Simulation summary

N on Si's site with added H near the interface of pseudomorphic Si0.75Ge0.25 on Si(001), 7.9 Å into the Si0.75Ge0.25 from interface 1 / HSE (remark: one site in one model; this method missed its lab check) / one third of the trace of the 73Ge hyperfine tensor A, atom with the most spin, charge state -1: -223.7 MHz
a Si vacancy near the interface of SiO2 on relaxed Si0.25Ge0.75(001), 8.0 Å into the Si0.25Ge0.75 from interface 1, at a site bonded to 3 Ge + 1 Si / HSE (remark: one site in one model; the carrier is trapped on other atoms nearby; this method missed its lab check) / one third of the trace of the 73Ge hyperfine tensor A, atom with the most spin, charge state +1: -149.1 MHz
interstitial H near the SiO<sub>2</sub>/Si<sub>0.75</sub>Ge<sub>0.25</sub>(110) interface, with the Si<sub>0.75</sub>Ge<sub>0.25</sub> strained to Si, 1.3 Å into the amorphous SiO2 from interface 1, bonded to 1 O at charge +1, bonded to 1 Si at charge -1 / HSE (remark: one site in one model; its rebonding leaves an atom further out short of a bond; this method missed its lab check) / one third of the trace of the 73Ge hyperfine tensor A, atom with the most spin, charge state 0: -110.8 MHz
an O vacancy with added 2 H near the interface of GeO2 on Ge(001), 0.4 Å into the amorphous GeO2 from interface 1 / HSE (remark: one site in one model; this method missed its lab check) / one third of the trace of the 73Ge hyperfine tensor A, atom with the most spin, charge state +1: -171.8 MHz